formula & symmetry & functional & result & experiment \\
\hline
YScB$_2$O$_6$ & P-1, #2 & HSE06 & computed least direct gap 6.38 eV & - \\
MgSiF$_6$ & P-31c, #163 & HSE06 & computed least direct gap 10.51 eV & - \\
CaPb(AsO$_4$)$_2$ & I-4m2, #119 & HSE06 & computed least direct gap 1.94 eV & - \\
TiTa$_2$O$_6$ & C2/m, #12 & r²SCAN+U & computed least direct gap 0.28 eV & - \\
CoRuF$_6$ & P-1, #2 & r²SCAN+U+rVV10 & computed least direct gap 0.71 eV & - \\
Mg$_2$SiO$_4$ & R-3, #148 & r2SCAN & computed least direct gap 5.01 eV & Mg2SiO4 (forsterite, Pnma): band gap 7.8 eV \\
MnMoO(PO$_4$) & C2/c, #15 & HSE06 & computed least direct gap 3.17 eV; computed band gap with spin-orbit coupling 2.55 eV & - \\
Zn$_2$O(CN$_2$) & Pmn2$_1$, #31 & r²SCAN+rVV10 & computed least direct gap 2.25 eV & - \\
InVI$_3$ & Pnma, #62 & r²SCAN+U+rVV10 & computed least direct gap 1.67 eV & - \\
Sr$_2$SnI$_3$ & P-3m1, #164 & HSE06 & computed least direct gap 0.63 eV; computed band gap with spin-orbit coupling 0.55 eV & - \\
As2O5 & Pnna & HSE06 & computed least direct gap 3.82 eV; computed band gap with spin-orbit coupling 3.82 eV & - \\
YAg$_2$ScO$_4$ & Pbcm, #57 & r2SCAN & computed least direct gap 2.70 eV & - \\